First-principles data

compound & space group & system & theory & remark & result & observed \\
\hline
triclinic ordered W0.5Mo0.5Se0.125S0.125Te1.75 & P1 & - & rev-vdW-DF2 & - & enthalpy of mixing ΔH$_{mix}$ from the Cm end members W$_2$Mo$_2$SeTe$_7$ and W$_2$Mo$_2$STe$_7$ -0.457 meV per atom; direction-averaged hole mass m$_h$ (harmonic mean) 2.427 m0 & - \\
theta-tantalum(III) nitride & P$\bar{6}$m2 & (11$\bar{2}$0) facet, t$_{film}$ = 8.8 Å & optB88-vdW & - & work function 4.73 eV & TaN (phase not stated): work function 4.3 eV (film, approximate, gate metal) \\
Ag$_3$Al$_7$ & - & (110)-oriented film, ~12 Å thick ({551} of the parent cubic lattice), outermost Al replaced by Co & HSE06 hybrid DFT & - & calculated band gap 0.00 eV & - \\
La$_3$PdGe$_3$ & Imm2 & (010) facet, t$_{film}$ = 10.8 Å & r2SCAN meta-GGA & - & DOS within ~0.2 eV of E$_F$ 0.893 states/eV per atom & - \\
MgCdSSe & Cm & (010) surface, 8.3 Å film & r²SCAN+D4 & - & electron affinity (EA) 3.62 eV & - \\
Au$_4$Ag$_3$Sn$_2$ & C2/m & (001) facet, t$_{film}$ = 17.1 Å & r2SCAN meta-GGA & - & specific surface energy 0.86 J/m2 & - \\
Sc2HfCu & - & (110) film, about 9 Å thick (on the ordered crystal's own axes) & HISS & - & DOS within ~0.2 eV of E$_F$ 0.822 states/eV per atom & - \\
V4CuTe8 & F-43m & - & DFT (PBEsol) & - & wavenumber of the lowest-lying optical phonon at the Brillouin zone centre (negative if imaginary) 68.44 cm⁻¹ & - \\
BaCaZnP2 & Cmc21 & (100) surface, 6.3 Å film & HSE12s+SOC & - & calculated E$_g$^dir 1.193 eV & - \\
AgSn$_5$ & Fmmm & - & HISS & - & DOS within ~0.4 eV of E$_F$ 0.360 states/eV per atom & - \\
Cs2Rb2ZnBi2 & R-3m & - & DFT (PBEsol) & - & calculated band gap 0.41 eV & - \\
Ba$_2$PdGe & - & (11$\bar{2}$0)-oriented film, around 9 Å in thickness, indices relative to the ordered structure's axes & r2SCAN meta-GGA & - & work function 2.62 eV & - \\
CdZnS$_2$ & F$\bar{4}$3m & neutral sulfur interstitial, 32-site supercell & HSE06 hybrid DFT & - & greatest distance moved by any host atom 1.123 Å & - \\
La2AsSe & P4/mmm & (110) surface, 12.1 Å film & DFT (PBEsol) & doubtful & work function 2.85 eV & - \\
BaThP$_2$O$_8$ & C2/c & arsenic dopant on a phosphorus site, 1 out of 8 & HSE06 hybrid DFT & - & calculated largest energy gap near the Fermi level 7.172 eV; calculated HOMO-LUMO energy gap ΔE$_{HL}$ 7.172 eV & - \\
ZrNi$_2$Si$_2$ & I4/mmm & ruthenium dopant on a silicon site, 1 out of 10 & DFT (PBEsol) & - & DOS within ~0.4 eV of E$_F$ 0.610 states/eV per atom & - \\
InGa$_3$PBi$_3$ & Amm2 & - & r2SCAN meta-GGA & - & unit-cell parameter a 4.402 Å; unit-cell edge length b 8.786 Å; lattice constant c 12.51 Å; mass density 6.739 g/cm3; mean nearest-neighbor separation 2.583 Å; mean nearest-neighbour (NN) distance of phosphorus for a coordination number of 4 2.534 Å & - \\
In$_3$Al$_5$P$_8$ & R3m & sulfur dopant on a phosphorus site (site 1 of 8), 1 out of 24 & mBEEF & doubtful: it includes the strain energy of another functional's geometry & energy of substitution 0.59 eV & - \\
Ag$_2$V$_3$S$_6$Te & P$\bar{6}$2m & nitrogen dopant on a sulfur site (4-fold site), 5.56% N doping & revTPSS & - & DOS within ~0.4 eV of E$_F$ 0.413 states/eV per atom & - \\
Co5GaBC & Imm2 & - & HSE06 hybrid DFT & doubtful: it relaxed to a cell whose proportions differ from the given one's by over 8% & total magnetic moment per atom 0.84 μB per atom & - \\
B2 CoGa & - & nickel dopant on a gallium site, 1 out of 16 & HISS & - & DOS within ~0.4 eV of E$_F$ 0.220 states/eV per atom & - \\
HfTi5V2N4 & Pm & Mo substituting for V (site 1 of 2), 16.7% Mo & r2SCAN meta-GGA & - & DOS within ~0.4 eV of E$_F$ 0.526 states/eV per atom & - \\
Ti$_2$NbRh$_3$ & P4/mmm & (110) facet, t$_{film}$ = 4.1 Å & optB88-vdW & doubtful: it includes the strain energy of another functional's geometry & specific surface energy 2.12 J/m2 & - \\
Sr$_3$IrN$_3$ & P6$_3$/m & (0001) facet, t$_{film}$ = 10.5 Å & DFT (PBEsol) & - & specific surface energy 0.68 J/m2 & - \\